| formula | case | method | remark | result |
|---|---|---|---|---|
| reduced-density amorphous InGaZnO₄ (ρ = 5.24 g cm⁻³) | Ga atom (bonded to 4 O; 2.68 Å from the defect) at an O vacancy holding two H (charge 0; as two H on metals; the missing O was bonded to 2 Ga and 1 Zn; nearest metals Zn at 1.7 Å, Ga at 2.0 Å, Ga at 2.7 Å, Zn at 2.8 Å and Zn at 3.5 Å) | r²SCAN | not checked against measurements; a learned potential made the glass; includes a lasting rearrangement of the glass; with the core hole its sign may differ | initial-state Ga 1s core-level binding energy shift relative to the Ga average in the defect-free film 0.54 eV; initial-state chemical shift of the Ga 1s XPS binding energy from the same atom's defect-free value 0.52 eV |
| methylated a-SiO₂ slab modeling SiOCH, bearing 2.8 Si-CH₃ groups and 1.4 OH groups per nm² | reaction O-H* + SiH3(NSi2H6) → O-SiH2(NSi2H6)* + H2, cell footprint 1.45 nm² | r²SCAN+rVV10 | one patch of a glass that a learned potential made; the slab may have a lower form | transition-state Bader charge of the reacting O atom -1.56 e; transition-state Bader charge of the reacting Si atom 3.00 e |